{"formula": "CoIr3Sb4TeSe3", "sg": "R3", "xc": "vdW-DF", "electron band mass [m_0]": 0.38}
{"formula": "Ca2AlTaO6", "sg": "Fm-3m", "xc": "GAM", "electron band mass [m_0]": 0.86}